Computed values

* ZrTi<sub>2</sub>Ir<sub>2</sub>RhIn<sub>3</sub> in No. 38: r2SCAN+SOC (remark: doubtful: it includes the strain energy of another functional's geometry) ΔH<sub>f</sub> -0.6 eV per atom
* Na2CdBrCl3 in Amm2: GGA-PBEsol ΔH<sub>f</sub> -1.5 eV per atom
* Fe<sub>5</sub>Si in No. 65: GGA-PBEsol ΔH<sub>f</sub> -0.2 eV per atom
* MnIr<sub>2</sub>Al<sub>4</sub> in No. 166: MACE-MPA-0 (machine-learned potential) ΔH<sub>f</sub> -0.7 eV per atom
* ScIn<sub>3</sub>Si<sub>4</sub>O<sub>14</sub> in No. 166: r²SCAN ΔH<sub>f</sub> -2.7 eV per atom
* Ti<sub>2</sub>NbGe in No. 11: BEEF-vdW (remark: doubtful: it includes the strain energy of another functional's geometry) ΔH<sub>f</sub> -0.3 eV per atom
* Cs<sub>3</sub>PtO<sub>4</sub> in No. 139: HSE (remark: doubtful: it includes the strain energy of another functional's geometry) ΔH<sub>f</sub> -0.8 eV per atom
* Li3CdTi4Al4Ga4 in Fmm2: MACE-MPA-0 (machine-learned potential) ΔH<sub>f</sub> -0.3 eV per atom